DFT results

With r²SCAN+SOC, we obtain for a neutral Si-on-Au antisite defect (SiAu) in hexagonal yttrium gold silicide YAuSi in P-6m2, no. 187 (36-atom supercell) a N(E) within ~0.4 eV of EF of 0.459 states/eV per atom.

With DFT-HSE06, we obtain for a (110) slab of intermetallic Co2PtAl3 (ca. 8 Å thick, in the ordered crystal's own setting) a magnetic moment per atom of 0.38 Bohr magnetons per atom.